DFT results

CrTiN in P4/nmm, (100) surface plane, t_film = 5.9 Å
functional: MS1
remark: doubtful
work function: 3.54 eV

BiIrY in P-62m, (10-10) surface plane, t_film = 13.1 Å
functional: vdW-DF-cx
work function: 2.84 eV

MgBa5 in P4/mmm, (110) surface plane, t_film = 6.1 Å
functional: DFT-HSE06
work function: 2.36 eV

ZrAuIn in F-43m, (110) surface, 6.8 Å film
functional: DFT-HSE06
remark: doubtful: the k-mesh, or the interpolation on it, may be too coarse
work function: 4.29 eV

Co5Ta4 in I4/mmm, (100) surface plane, t_film = 12.0 Å
functional: DFT-r2SCAN
work function: 3.96 eV

PtIrSc2 in P4/mmm, (110) surface plane, t_film = 6.8 Å
functional: r2SCAN+SOC
work function: 4.02 eV

Pt3Zn2 in R-3m, (10-11) surface, 4.8 Å film
functional: DFT-HSE06
work function: 4.80 eV

Cs2TaBr6 in P-3m1, (0001) surface, 12.5 Å film
functional: DFT-PBEsol
work function: 3.51 eV